| Formula | Symmetry | System | Method | Remark | Result |
|---|---|---|---|---|---|
| hexagonal elpasolite Cs$_2$NaAlF$_6$ | - | - | r²SCAN | - | energy above the convex hull 0.0 meV/atom; atomization energy per atom 4.57 eV per atom; mass per unit volume 4.37 g cm⁻³ |
| tetradymite Bi$_2$Te$_2$S | - | 300 K | r2SCAN+rVV10 | - | size of cubic forces relative to harmonic forces in per cent for classical thermal motion 19; 100 × τ$_{4ph}$⁻¹/τ$_{total}$⁻¹ for heat-carrying modes 11; off-diagonal contribution to lattice thermal conductivity in percent 5 |
| Na2C6O4Br2·4H2O | P-1 | electrons | r2SCAN with spin–orbit coupling | The undoped crystal's own electrons and holes change the coefficient by 10 μV/K or more up to 10¹⁸ per cm³ at 900 K, and the second set's often at heavier doping and lower temperature too. Those values hang on the gap, and on giving electrons and holes the same relaxation time. r2SCAN usually makes a gap too narrow. HSE06 gives these bands a gap of 2.34 eV; The electrons are so heavy that they may hop rather than move in bands, which the calculation assumes | (S²σ/τ)_max at T = 300 K 2.1 ×10¹⁰ W/(m K² s); (S²σ/τ)_max at T = 600 K 1.4 ×10¹⁰ W/(m K² s); (S²σ/τ)_max at T = 900 K 1.0 ×10¹⁰ W/(m K² s) |
| Ag$_2$Al$_2$TeS$_3$ | No. 5 | - | r²SCAN | signs depend on the cell's orientation | piezoelectric strain tensor component d$_{14}$ 1.2 pC/N; piezoelectric strain tensor component d$_{16}$ 7.8 pC/N; piezoelectric strain tensor component d$_{21}$ 7.7 pC/N; piezoelectric strain tensor component d$_{22}$ -0.1 pC/N; piezoelectric strain tensor component d$_{23}$ -5.6 pC/N; piezoelectric strain tensor component d$_{25}$ -2.3 pC/N |
| Ca3Ga2N4 | C2/c | - | r²SCAN | - | rms vibrational amplitude of Ca in the a direction at 298 K 0.078 angstrom; Ca rms displacement from equilibrium along b, ⟨u_b²⟩^(1/2), at 298 K 0.079 angstrom; √⟨u_c²⟩ of Ca at 298 K 0.099 angstrom; rms vibrational amplitude of Ga in the a direction at 298 K 0.068 angstrom; Ga rms displacement from equilibrium along b, ⟨u_b²⟩^(1/2), at 298 K 0.063 angstrom; √⟨u_c²⟩ of Ga at 298 K 0.066 angstrom |
| KInTe$_2$ | No. 140 | hole-type charge carriers | HSE06 with spin–orbit coupling | - | Seebeck coefficient at 600 K and a carrier concentration of 1e+18 cm⁻³ 662 μV K⁻¹; Seebeck coefficient at 600 K and a carrier concentration of 1e+19 cm⁻³ 464 μV K⁻¹; Seebeck coefficient at 600 K and a carrier concentration of 1e+20 cm⁻³ 268 μV K⁻¹; Seebeck coefficient at 600 K and a carrier concentration of 1e+21 cm⁻³ 94 μV K⁻¹ |
| NaCrSeS | R3m | at 600 K | r²SCAN | - | median mean free path Λ of thermal energy carriers 9.3 nm; κ-weighted median phonon speed 2.6 km s⁻¹; thermal-conductivity-weighted median phonon lifetime 3.3 ps |
| Ba$_5$SrS$_6$ | No. 12 | - | r2SCAN+rVV10 | - | centroid of the Ba-projected phonon DOS 91 cm⁻¹; centroid of the Sr-projected phonon DOS 109 cm⁻¹; centroid of the S-projected phonon DOS 181 cm⁻¹ |
| BeCdSn$_2$As$_4$ | No. 82 | hole-type charge carriers | r2SCAN with spin–orbit coupling | The undoped crystal's own electrons and holes change the coefficient by 10 μV/K or more up to 10¹⁸ per cm³ at 600 K and up to 10¹⁹ at 900 K, and the second set's often at heavier doping and lower temperature too. Those values, of which some even have their sign reversed, hang on the gap, and on giving electrons and holes the same relaxation time. r2SCAN usually makes a gap too narrow. HSE06 gives these bands a gap of 0.77 eV | Seebeck coefficient at 600 K and a carrier concentration of 1e+18 cm⁻³ 468 μV K⁻¹; Seebeck coefficient at 600 K and a carrier concentration of 1e+19 cm⁻³ 341 μV K⁻¹; Seebeck coefficient at 600 K and a carrier concentration of 1e+20 cm⁻³ 180 μV K⁻¹; Seebeck coefficient at 600 K and a carrier concentration of 1e+21 cm⁻³ 77 μV K⁻¹ |
| murdochite-type Ni$_6$MnO$_8$ | No. 225 | - | HSE | - | clamped-ion dielectric permittivity ε(∞) 5.00; real part of the refractive index 2.24; birefringence Δn 0.000; normal-incidence reflectivity from ε$_∞$ 0.146; α$_e$ 19.7 Å³ per formula unit |
| orthorhombic bismuth metasilicate | No. 36 | - | r²SCAN | - | Bi root mean square displacement (1D RMSD) at 298 K 0.086 angstrom; Si root mean square displacement (1D RMSD) at 298 K 0.069 angstrom; O root mean square displacement (1D RMSD) at 298 K 0.100 angstrom |
| wadeite-type potassium tetrasilicate | - | hole-type charge carriers | HSE06 with spin–orbit coupling | - | Seebeck coefficient at 900 K and a carrier concentration of 1e+18 cm⁻³ 797 μV K⁻¹; Seebeck coefficient at 900 K and a carrier concentration of 1e+19 cm⁻³ 599 μV K⁻¹; Seebeck coefficient at 900 K and a carrier concentration of 1e+20 cm⁻³ 400 μV K⁻¹; Seebeck coefficient at 900 K and a carrier concentration of 1e+21 cm⁻³ 202 μV K⁻¹ |
| ErCuS2 | Pnma | at 300 K | r²SCAN | - | wavenumber below which vibrational modes carry 50% of the heat current 37 cm⁻¹; wavenumber below which vibrational modes carry 90% of the heat current 95 cm⁻¹ |
| MnIn$_2$F$_6$ | No. 2 | 300 K | r2SCAN+U | - | phonon thermal conductivity (κ$_{ph}$) 1.8 W m-1 K-1; κ$_{lat}$ without phonon-isotope scattering 1.8 W m-1 K-1; lattice contribution to the thermal conductivity with 100 nm grains 1.6 W m-1 K-1; lattice heat diffusivity 0.67 mm²/s; volumetric specific heat at constant volume 2.67 MJ/(m³ K); heat-capacity-weighted anharmonic linewidth (% of frequency) 7.6 |
| YAlWO$_6$ | No. 163 | n-type carriers | r2SCAN with spin–orbit coupling | - | (S²σ/τ)_max at T = 300 K 6.2 ×10¹⁰ W/(m K² s); (S²σ/τ)_max at T = 600 K 14 ×10¹⁰ W/(m K² s); (S²σ/τ)_max at T = 900 K 17 ×10¹⁰ W/(m K² s) |
| CsAg3S2 | C2/m | - | HSE06 with spin–orbit coupling | - | σ/τ at zero doping and T = 900 K 0.0023 ×10¹⁸ per Ω m s |
| CaGeF | No. 166 | 300 K | r²SCAN | - | phonon thermal conductivity (κ$_{ph}$) 4.0 W m-1 K-1; κ$_{lat}$ without phonon-isotope scattering 4.1 W m-1 K-1; lattice contribution to the thermal conductivity with 100 nm grains 2.9 W m-1 K-1; lattice heat diffusivity 1.9 mm²/s; volumetric specific heat at constant volume 2.08 MJ/(m³ K); heat-capacity-weighted anharmonic linewidth (% of frequency) 3.1 |
| Cu$_3$VSeS$_3$ | No. 160 | - | r²SCAN | - | highest polar LO phonon frequency 454 cm⁻¹ |
| Na$_{10}$Be$_4$Si$_4$O$_{17}$ | No. 215 | - | r²SCAN | has imaginary modes | minimum phonon frequency (negative if imaginary) -26 cm⁻¹; high-frequency edge of the phonon DOS 1098 cm⁻¹ |
| Mn2Al4Si5O18 | Cccm | - | r2SCAN+U | - | net magnetization 0.00 μB per atom |
| CsAs4O6I | P6/mmm | at 600 K | r2SCAN+rVV10 | - | median group velocity of heat-carrying phonons along the direction of lowest thermal conductivity 1.5 km s⁻¹; τ$_{median}$ of heat carriers along the axis of smallest κ 8.0 ps |
| RbNbB$_2$O$_6$ | No. 31 | - | r²SCAN | signs depend on the cell's orientation | piezoelectric strain tensor component d$_{15}$ 1.4 pC/N; piezoelectric strain tensor component d$_{24}$ -2.8 pC/N; piezoelectric strain tensor component d$_{31}$ 4.2 pC/N; piezoelectric strain tensor component d$_{32}$ 0.9 pC/N; piezoelectric strain tensor component d$_{33}$ -2.0 pC/N |
| huntite-type gadolinium chromium borate | - | - | r2SCAN+U | - | average self-force constant of Gd 193 N/m; average self-force constant of Cr 384 N/m; average self-force constant of B 613 N/m; average self-force constant of O 356 N/m |
| SrP8N14 | Cmcm | at 600 K | r²SCAN | - | phonon thermal conductivity (κ$_{ph}$) 9.0 W m-1 K-1; κ$_{lat}$ without phonon-isotope scattering 9.0 W m-1 K-1; lattice contribution to the thermal conductivity with 100 nm grains 7.4 W m-1 K-1; lattice heat diffusivity 3.1 mm²/s; volumetric specific heat at constant volume 2.86 MJ/(m³ K); heat-capacity-weighted anharmonic linewidth (% of frequency) 1.4 |